DFT results

Formula	Case	Functional	Remark	Change in work function on coating (the step in the vacuum level, with no band bending) [eV]
bare rutile TiO2(110)	ordered monolayer of the thiol C12H10S (R-SH → RS* + H*, R = biphenyl-4-yl, H* on a surface anion), 2-molecule cell, 3.49 molecules/nm²	optB88-vdW on rev-vdW-DF2 geometries	this kind of calculation missed its lab check; sensitive to the slab's thickness; such changes were mostly too negative	-0.84